{"formula": "orthorhombic MgY2S4", "sg": "#36", "xc": "DFT-r2SCAN", "density ρ [g/cm3]": 3.62, "E_hull (compound itself excluded from the hull) [meV per atom]": 20, "atomization energy per atom [eV/atom]": 5.29, "measured": "density = 3.63 g/cm³ (MnY2S4 type, X-ray)"}